Computed values

Within LAK on r²SCAN geometries, an O atom (bonded to 1 In, 1 Ga and 2 Zn; 3.92 Å from the defect) at an O vacancy holding one H (charge +1; as H on metal; the missing O was bonded to 2 In, 1 Ga and 1 Zn; nearest metals In at 2.0 Å, Zn at 2.2 Å, In at 2.8 Å, Ga at 3.3 Å and Ga at 3.5 Å) in a-InGaZnO4 model prepared by cooling at 270 K/ps (remark: such values missed their lab check; a learned potential made the glass; includes a lasting rearrangement of the glass) is found to have a NQCC C_Q for ¹⁷O of 3.63 MHz. Within r²SCAN with semicore states, an O atom (bonded to 1 In and 2 Ga at 1.88 to 2.13 Å) (the higher in coupling of 2 such) in amorphous indium-gallium oxide (1:5 In:Ga) (non-defective cell, melt-quench realization 2) (remark: such values missed their lab check; a learned potential made the glass) is found to have a NQCC C_Q for ¹⁷O of 6.40 MHz. An O atom (bonded to 2 In and 2 Zn; 3.28 Å from the defect) at an O vacancy holding one H (charge +1; as H on metal; the missing O was bonded to 4 Zn; nearest metals Zn at 1.7 Å, Zn at 2.0 Å, Zn at 2.4 Å, Zn at 2.6 Å and Zn at 3.4 Å) in amorphous indium-zinc oxide (1:3 In:Zn) was studied in r²SCAN (remark: such values missed their lab check; a learned potential made the glass; includes a lasting rearrangement of the glass), where its NQCC C_Q for ¹⁷O equals 3.08 MHz and its asymmetry η_Q of the quadrupole coupling tensor equals 0.79. Within r²SCAN, an O atom (bonded to 2 In and 1 Ga; 2.62 Å from the defect) at an O vacancy holding one H (charge -1; as H on metal; the missing O was bonded to 1 In and 2 Ga; nearest metals Ga at 1.4 Å, In at 1.9 Å, Ga at 2.1 Å, In at 3.4 Å and Ga at 3.5 Å) in In-Ga-Zn oxide (amorphous, 1:4:1 metal atomic ratio) (remark: such values missed their lab check; a learned potential made the glass; metals trap two of the electrons, and in HSE06 such forms are almost never as stable as charge +1) is found to have a NQCC C_Q for ¹⁷O of 5.21 MHz and an asymmetry η_Q of the quadrupole coupling tensor of 0.44.